1. interstitial O at the Σ27 35.4° asymmetric GB (1 -4 1)/(-11 -4 5) in fcc Ir, site ranked 16 of 123 by stability with a machine-learned interatomic potential (1 = most stable), 1.06 solute atoms/nm²: r2SCAN meta-GGA (remark: not checked against measurements; the solute changed the boundary's structure) energy change on moving the solute from its most stable site in bulk Ir to this site (negative if bound) -1.53 eV